According to r²SCAN, Zr4V3WFe4 [Amm2, no. 38] has a ρλ figure of merit along the worst transport axis of 104 ×10⁻¹⁶ Ω m².

According to r²SCAN, Ba4Sr3Ca4 [C2/m, no. 12] has a C46 of 4.6 GPa.

At the r²SCAN+rVV10 level, La3ScS6 [P2_1/m, no. 11] shows a lanthanum 5d occupation number per atom of 1.7, a lanthanum 4f occupation number per atom of 0.2, a La 4f-band center vs. VBM (occupied states) of -1.48 eV, a scandium 3d occupation number per atom of 1.5, a sulfur 3p occupation number per atom of 4.7 and a S 3p-band center vs. VBM (occupied states) of -1.99 eV.

According to r²SCAN+rVV10, Rb2PuI2Cl4 [C2/m, no. 12] has a d_NN(Pu–Cl) of 2.59 Å, a d_NN(Pu–I) of 2.99 Å and a d_NN(Rb–Cl) of 3.38 Å.

At the r²SCAN level, Mg3In4Sn2 [C2/c, no. 15] shows an atomic volume of 24.4 Å^3/atom.

At the r²SCAN+rVV10 level, MgIn2Bi2 [Cm, no. 8] shows a C46 of -0.2 GPa.

According to r²SCAN, Nd(SeO3)Cl [Pnma, no. 62] (remark: 4f levels left out) has a computed smallest valence-to-conduction band separation at the same k-point of 4.76 eV.

At the r²SCAN+U level, ZnFe2(PO4)2 [C2/c] shows a d_NN(P–O) of 1.52 Å, a d_NN(Fe–O) of 1.97 Å and a d_NN(Zn–O) of 2.05 Å.

At the r²SCAN+SOC level, Sr4Rh2HfO9 [P321, no. 150] shows a magnitude of the valence-band spin splitting of 0.00 meV and a magnitude of the conduction-band spin splitting of 2 meV.

At the r²SCAN+rVV10 level, La6IrP2S3 [C2/m, no. 12] shows an ε_2^inter(3 eV) of 9.0 and an ε_2^inter(5 eV) of 7.5.

At the r²SCAN level, RaSrY4O8 [Pmc2_1, no. 26] shows a zz component of the Ra electric-field-gradient tensor in its principal axis system of -29.8 ×10²¹ V/m², a radium electric field gradient (EFG) asymmetry parameter of 0.75, a zz component of the Sr electric-field-gradient tensor in its principal axis system of 2.93 ×10²¹ V/m², a strontium electric field gradient (EFG) asymmetry parameter of 0.47, a magnitude of e²qQ/h at the Sr site of 21.6 MHz and a max. NQR freq. (Sr) of 3.54 MHz.

According to r²SCAN, MoMn4Ru [F-43m, no. 216] has a N(E_F) of 0.98 per eV per atom.

According to r²SCAN, Sc2Ni4ZnGa3 [P-4m2] has a spectral extent of optical hyperbolicity of 0.00 eV and an average interband contribution to Im(ε) in the 800–2500 nm range of 48.

At the r²SCAN level, Zr3Ni20B6 [Fm-3m, no. 225] shows a mean atoms-in-molecules (AIM) charge on Zr of 1.68 e, a mean atoms-in-molecules (AIM) charge on Ni of -0.15 e and a mean atoms-in-molecules (AIM) charge on B of -0.35 e.

According to HSE06, NaAuUS3 [Cmcm] has a computed bandgap of 2.42 eV.

According to r²SCAN+U, RbYPuCl6 [P-31c, no. 163] has a mean Bader atomic volume of rubidium of 29.9 Å^3, a mean Bader atomic volume of yttrium of 14.1 Å^3, a mean Bader atomic volume of plutonium of 24.5 Å^3 and a mean Bader atomic volume of chlorine of 36.8 Å^3.

According to r²SCAN, Sc3Hf2ZrN6 [C2/m, no. 12] has a nitrogen 2p occupation number per atom of 4.2 and a centroid of the occupied N 2p PDOS (E_F = 0) of -4.93 eV.

According to r²SCAN, V5W4Fe [P4/mmm, no. 123] has an ε_2^inter(3 eV) of 21 and an ε_2^inter(5 eV) of 19.

At the r²SCAN+rVV10 level, C8H4BrN2OTl [P2_1/c, no. 14] shows a mean atoms-in-molecules (AIM) charge on Tl of 0.79 e, a mean atoms-in-molecules (AIM) charge on C of 0.19 e, a mean atoms-in-molecules (AIM) charge on O of -0.71 e, a mean atoms-in-molecules (AIM) charge on N of -0.90 e, a mean atoms-in-molecules (AIM) charge on H of 0.08 e and a mean atoms-in-molecules (AIM) charge on Br of -0.08 e.

According to r²SCAN, FrVN2 [Fd-3m, no. 227] has a d_NN(V–N) of 1.81 Å and a d_NN(Fr–N) of 3.47 Å.

At the r²SCAN+U level, Fe2P5O15 [Pc, no. 7] shows an atomic volume of 12.3 Å^3/atom.

According to r²SCAN+rVV10, C2H3KN4O4 [P2_1/c, no. 14] has an effective electron mass at 8° to the [101] direction of 11 m0, an effective electron mass at 6° to the [10−1] direction of 25 m0 and an electron effective mass along the b axis of 48 m0.

At the r²SCAN level, Ce8C4O3 [C2/m, no. 12] shows a computed bandgap of 0.00 eV.

According to r²SCAN, AgSnO(AsO4) [C2/c, no. 15] has a silver 4d occupation number per atom of 9.9, an Ag 4d-band center vs. VBM (occupied states) of -1.20 eV, a tin 5s occupation number per atom of 0.6, a Sn 5s-band center vs. VBM (occupied states) of -7.96 eV, a tin 5p occupation number per atom of 0.9 and a Sn 5p-band center vs. VBM (occupied states) of -5.62 eV.

At the r²SCAN+rVV10 level, Ta3SBr7 [Cm] shows a C46 of 2.3 GPa.

According to r²SCAN+rVV10, Na2MgPuTe4 [P2/m, no. 10] has a heat of formation of -1.12 eV/atom.

At the r²SCAN+rVV10 level, BaSrSeS [R3m] shows a linear pressure coefficient of E_g of -41.0 meV/GPa, a computed V(dE_g/dV) of 1.91 eV, a computed volume deformation potential of the minimum direct band gap of 1.96 eV and a bulk modulus of 46.5 GPa.

At the r²SCAN level, ordered SrZr0.75Ti0.25O3 [P-1, no. 2] shows a zirconium 4d occupation number per atom of 1.8, a Zr 4d-band center vs. VBM (occupied states) of -2.78 eV, a titanium 3d occupation number per atom of 1.9, a Ti 3d-band center vs. VBM (occupied states) of -2.78 eV, an oxygen 2p occupation number per atom of 5.1 and an O 2p-band center vs. VBM (occupied states) of -1.71 eV.

According to r²SCAN, SrPd2In5 [Immm, no. 71] has a plasma frequency of 4.81 eV, an rms band velocity at the Fermi level of 8.58 ×10⁵ m/s, an interconnect figure of merit ρλ of 19.3 ×10⁻¹⁶ Ω m², a lowest plasma frequency ω_p of 4.23 eV, a highest plasma frequency ω_p in any direction of 5.31 eV and a resistivity scaling figure of merit ρλ for the best axis of 16.2 ×10⁻¹⁶ Ω m².

At the r²SCAN level, Rh3In2Sb [Cmcm, no. 63] shows a mean atoms-in-molecules (AIM) charge on Rh of -0.63 e, a mean atoms-in-molecules (AIM) charge on In of 0.66 e and a mean atoms-in-molecules (AIM) charge on Sb of 0.56 e.

At the r²SCAN+U level, SrNiIrO6 [P312, no. 149] shows a mean Ir spin magnetic moment including the spin polarization it induces of 3 μ_B.

According to r²SCAN, Ba3AgIn2 [Cmmm, no. 65] has an ε_2^inter(0.5 eV) of 31, an ε_2^inter(0.75 eV) of 32, an ε_2^inter(1 eV) of 29, an ε_2^inter(1.25 eV) of 29, an ε_2^inter(1.5 eV) of 17 and an ε_2^inter(2 eV) of 14.